Crystal  Space group  Theory  Density of states within about 0.4 eV of the Fermi level [states/eV per atom]
Mo3Al2GaSb3  Fmm2  DFT-LDA  0.215